First-principles data

## m-ZrO2, Ti substituting for Zr, charge -1, spin 1/2, about C1 symmetry, nucleus: Zr with 7 O at 2.06 to 2.29 Å, 3.43 Å from the atom with the most spin
HSE results
remark: hardly checked against measurements for such a metal; the isotropic part is numerically unsure by about 3 MHz; the isotropic part lacks core polarization
isotropic ⁹¹Zr HFCC: -4.23 MHz

## ordered Hf0.5Zr0.5O2 (Pc), complex formed by Sr substituting for Hf and Y substituting for Hf, polar orthorhombic phase, Hf and Zr in alternate (001) planes, charge 0, spin 1/2, about C1 symmetry, nucleus: Zr with 7 O at 2.08 to 2.30 Å, 2.11 Å from the atom with the most spin
r2SCAN on HSE06 geometries results
remark: a lower, rearranged state exists; the isotropic part is numerically unsure by about 3 MHz; the isotropic part lacks core polarization; in a test radical the isotropic part was over 25% off the all-electron value
isotropic ⁹¹Zr HFCC: 10.8 MHz